Computed values

When Pb-site Bi (site 2 of 3) in PbCdS2 (space group Cm) (doped with 16.7% bismuth) is calculated with HSE06, the calculated largest spacing between adjacent energy levels near the Fermi level is 1.488 eV and the calculated E_gap (HOMO-LUMO) is 0.000 eV.
When Rb3KC4O4 (space group Amm2) is calculated with SevenNet-0 (machine-learned potential), the ΔEf is -0.97 eV/atom.
When neutral Zn on the Al site in BaZn2Al (space group R-3m) (cell size N_atoms = 32) is calculated with HSE06, the density of states within about 0.4 eV of the Fermi energy is 0.533 states/eV per atom.
When neutral Nb on the vanadium site in NbVC (space group C2/m) (vs. pure elements, 36 atoms/cell) is calculated with HSE06 (remark: doubtful: it includes the strain energy of another functional's geometry), the energy of formation is -0.33 eV.
When Ta11Nb (space group Cmmm) is calculated with r2SCAN, the unit-cell edge length a is 4.668 Å, the lattice constant b is 14.01 Å and the lattice constant c is 6.623 Å.
We ran PBEsol on ZrRuCoGa (space group F-43m) (remark: without LO-TO splitting) and found that its highest optical phonon frequency at Γ is 228 cm-1.
We ran HSE06 on a neutral vacant O site (next to 1 Al and 1 Ti) in Sr3Ti2AlO9 (space group P-3m1) (cell size N_atoms = 45) and found that its density of states within about 0.4 eV of the Fermi energy is 0.204 states/eV per atom.
When a neutral vacant Sn site (site 1 of 5) in PdAu3Cu3Sn5 (space group Cm) (cell size N_atoms = 36) is calculated with r2SCAN (remark: doubtful: a label or description may not fit the structure that was computed), the density of states within about 0.4 eV of the Fermi energy is 0.399 states/eV per atom.
When a neutral vacant Al site in WMo2Al (space group Fm-3m) (vs. pure elements, 32 atoms/cell) is calculated with r2SCAN, the energy of formation is 3.27 eV.
When Rh2Cu5 (space group P-1) is calculated with LDA, the density of states within about 0.4 eV of the Fermi energy is 0.975 states/eV per atom.
When a neutral vacant Bi site in Ti4CoBi2 (space group C2/c) (cell size N_atoms = 28) is calculated with r2SCAN, the average nearest-neighbor outward relaxation at the defect site is 0.015 Å and the largest atomic shift in the host crystal is 0.104 Å.
When Pd5Si (space group Cmcm) is calculated with HSEsol, the density of states within about 0.4 eV of the Fermi energy is 0.432 states/eV per atom.